DFT results

triclinic CaGe2O5, biaxial ε_∥ = -1%, (100) plane
functional: HSE06+BSE
refractive index at 589 nm with excitons: 1.896

CoNiSi2 [Pmc21]
functional: rev-vdW-DF2
energy of formation: -0.54 eV/atom